Calculated properties

PBE predicts that a (001) film of MnS (about 12 Å thick) (remark: not the ground state) has a D(E) averaged from about 0.2 eV below to about 0.2 eV above EF of 0.606 states/eV per atom, a spin polarisation near the Fermi level of -22.23 % and a maximum local spin moment of 3.954 μ_B. PBEsol predicts that a (11-20)-oriented surface of ZrHf2CN (space group R3m) (4.9 Å film) has a D(E) averaged from about 0.2 eV below to about 0.2 eV above EF of 0.911 states/eV per atom. vdW-DF predicts that a sheet of 1T-CrTe2 (space group P-3m1) (2 layers) has a D(E) averaged from about 0.2 eV below to about 0.2 eV above EF of 0.572 states/eV per atom, a spin polarisation near the Fermi level of 44.50 % and a maximum local spin moment of 2.738 μ_B. WC predicts that a (111)-oriented surface of L12 PdNi3 (8.4 Å film) has a D(E) averaged from about 0.2 eV below to about 0.2 eV above EF of 1.856 states/eV per atom, a spin polarisation near the Fermi level of -83.23 % and a maximum local spin moment of 0.753 μ_B. r²SCAN+D3(BJ) gives a sheet of Bi2Te3-type In2Te3 (2 layers) a D(E) averaged from about 0.2 eV below to about 0.2 eV above EF of 0.274 states/eV per atom. PBEsol predicts that the Ti-Ir-Co-Al compound Ti2IrCo2Al (space group Amm2) has a D(E) averaged from about 0.2 eV below to about 0.2 eV above EF of 0.747 states/eV per atom. rev-vdW-DF2 predicts that YCl (yttrium chloride) (space group R-3m) has a D(E) averaged from about 0.2 eV below to about 0.2 eV above EF of 1.662 states/eV per atom and a Fermi-surface average of vF of 0.918 10⁵ m/s. PBE gives a (100)-oriented surface of Ru-Co-Cu-Al compound Ru2CoCuAl2 (space group Cmmm) (4.1 Å film) a D(E) averaged from about 0.2 eV below to about 0.2 eV above EF of 1.101 states/eV per atom, a spin polarisation near the Fermi level of -46.93 % and a maximum local spin moment of 1.493 μ_B. PBE gives a (111)-oriented surface of Pd (13.4 Å film) a D(E) averaged from about 0.2 eV below to about 0.2 eV above EF of 2.218 states/eV per atom. LDA gives a sheet of InTaPI (space group P3m1) (2 layers) a D(E) averaged from about 0.2 eV below to about 0.2 eV above EF of 0.565 states/eV per atom. PBE predicts that a (010)-oriented surface of HfVO4 (hafnium vanadium oxide) (space group Cmmm) (10.0 Å film) (remark: doubtful) has a D(E) averaged from about 0.2 eV below to about 0.2 eV above EF of 0.344 states/eV per atom and a spin polarisation near the Fermi level of 100 %. revPBE predicts that MgLaAuAl (space group F-43m) has a D(E) averaged from about 0.2 eV below to about 0.2 eV above EF of 0.437 states/eV per atom, a Fermi-surface average of vF of 6.694 10⁵ m/s, a modulus of rigidity (Hill average) of 17.69 GPa, a Hill Young's modulus EH of 48.12 GPa, a single-crystal elastic constant C11 of 74.41 GPa and a single-crystal elastic constant C12 of 48.72 GPa.